[r²SCAN shifted to the HSE06 gap] Li3 O4 Os1 in No. 13: theoretical absorption edge offset above Eg = 0.04 eV, direct-transition absorption onset at α = 10 × 10⁴ cm⁻¹ = 2.81 eV, coefficient of direct absorption for 589 nm light = 0.00 per μm, theoretical maximum power conversion efficiency of a 0.5 μm thick solar cell from direct absorption = 7.7 %
[r2SCAN meta-GGA] Ca1 In3 Rh4 in No. 123: C11 = 239 GPa, C12 = 84.1 GPa, C13 = 99.6 GPa, C33 = 214 GPa, C44 = 73.3 GPa, C66 = 62.5 GPa
[r2SCAN meta-GGA] Ag3 O12 V4 in No. 1: magnetic moment = 0.00 μ_B/atom
[r²SCAN+rVV10] Ge3As2Te6 in R3m: average net Bader charge per Ge atom = 0.35 e, average net Bader charge per As atom = 0.14 e, average net Bader charge per Te atom = -0.22 e
[r²SCAN shifted to the HSE06 gap] B1 Na1 O4 Zn2 in No. 121: refractive index at 589 nm (E ⊥ c) = 1.80, c-axis refractive index at 589 nm = 1.78
[r2SCAN meta-GGA] Ca1 Cu1 Sb1 in No. 194: interband ε2 at 0.5 eV = 0.00, interband ε2 at 0.75 eV = 0.00, interband ε2 at 1 eV = 0.05, interband ε2 at 1.25 eV = 0.35, interband ε2 at 1.5 eV = 1.6, interband ε2 at 2 eV = 25
[r2SCAN meta-GGA] Rh6IrAl in P4/mmm: partial DOS of Rh 4d states at EF per eV and Rh atom = 0.78, partial DOS of Ir 5d states at EF per eV and Ir atom = 1.00, partial DOS of Al 3p states at EF per eV and Al atom = 0.10
[r²SCAN+U] CuMoO4 (cupric molybdate) in No. 13: average net Bader charge per Cu atom = 1.35 e, average net Bader charge per Mo atom = 2.89 e, average net Bader charge per O atom = -1.06 e
[r2SCAN meta-GGA] Mg3 Ru1 Y1 in No. 11 (remark: elastically unstable): C11 = 107 GPa, C12 = 29.7 GPa, C13 = 31.4 GPa, C22 = 98.3 GPa, C23 = 22.8 GPa, C33 = 103 GPa
[r2SCAN meta-GGA] Cu1 F4 Hg1 in No. 140: V/N = 12.9 Å3/atom
[r²SCAN+rVV10] As1 Ba2 Ge1 Sb1 in No. 11: partial DOS of Ba 5d states at EF per eV and Ba atom = 0.054, partial DOS of Ge 4s states at EF per eV and Ge atom = 0.038, partial DOS of Ge 4p states at EF per eV and Ge atom = 0.092, partial DOS of Sb 5s states at EF per eV and Sb atom = 0.011, partial DOS of Sb 5p states at EF per eV and Sb atom = 0.17, partial DOS of As 4s states at EF per eV and As atom = 0.001
[r2SCAN meta-GGA] In2 O6 Sn1 Sr1 in No. 148: mh (∥ ab) = 2.9 m₀, effective mass of holes in the c direction = 37 m₀
[r²SCAN+rVV10 shifted to the HSE06 gap] ordered RbTe0.5S0.5 in No. 62: refractive index na at 589 nm = 2.69, refractive index at 589 nm for light polarized along b = 1.99, c-axis refractive index at 589 nm = 2.29
[r2SCAN meta-GGA] HfZrO4 in I41/a: incompressibility = 194 GPa
[r2SCAN meta-GGA] CaSi (calcium monosilicide) in No. 19: convex hull distance ΔE_hull = 84 meV/atom, crystal binding energy relative to isolated atoms = 3.90 eV/atom, calculated density = 2.40 g/cm^3; vs observed: CaSi (phase not stated): density 2.39 g/cm³ (orthorhombic)
[r²SCAN+rVV10] ordered NaI0.8Br0.2 in No. 139: number of electrons in occupied 5p states per I atom = 5.7, band center ε_5p − E_VBM of occupied I states = -0.96 eV, number of electrons in occupied 4p states per Br atom = 5.7, band center ε_4p − E_VBM of occupied Br states = -1.40 eV
[r2SCAN meta-GGA] Ca4 Pd3 Zn1 in No. 25: intraband plasma frequency = 3.73 eV, RMS Fermi velocity = 5.22 ×10⁵ m/s, interconnect figure of merit ρλ = 20.5 ×10⁻¹⁶ Ω m², smallest intraband plasma frequency = 3.14 eV, largest principal value of ωp = 4.44 eV, ρλ along the most favorable axis = 15.1 ×10⁻¹⁶ Ω m²
[r²SCAN+rVV10] ordered W0.5Mo0.5Te2 in No. 35: density of states effective mass of holes = 2.2 m₀, effective density of states for holes at T = 300 K = 8.1e+19 cm^-3, energy separation between the two highest valence bands = 0.26 eV
[r²SCAN+rVV10] Ba8PtN2 in C2/m: magnetic moment = 0.03 μ_B/atom
[r²SCAN shifted to the HSE06 gap + SOC] Ge4TeSe3 in R3m: long-wavelength index of refraction = 5.33, ε∞ = 28.5, 589 nm refractive index = 5.26, zero-frequency electronic birefringence Δn(0) = 0.275, birefringence value (Δn) at λ = 589 nm = 0.286, direct-transition absorption onset at α = 1 × 10⁴ cm⁻¹ = 0.43 eV
[r2SCAN meta-GGA] ordered Hf0.75Zr0.25Co in No. 166: average Bader volume of Hf = 14.2 Å^3, average Bader volume of Zr = 14.0 Å^3, average Bader volume of Co = 17.9 Å^3
[r²SCAN shifted to the HSE06 gap] Cs2 H6 Na1 Rh1 in No. 164: long-wavelength index of refraction = 1.73, ε∞ = 3.01, 589 nm refractive index = 1.78, zero-frequency electronic birefringence Δn(0) = 0.011, birefringence value (Δn) at λ = 589 nm = 0.012, Abbe coefficient = 24
[r2SCAN meta-GGA] Ca1 Cu1 S1 Sc1 Te2 in No. 63: me* along a = 0.37 m₀, electron effective mass along b = 0.66 m₀, electron effective mass along c = 0.96 m₀
[r²SCAN+rVV10] C13H11NO5 in No. 2: average net Bader charge per C atom = 0.38 e, average net Bader charge per H atom = 0.24 e, average net Bader charge per O atom = -1.25 e, average net Bader charge per N atom = -1.37 e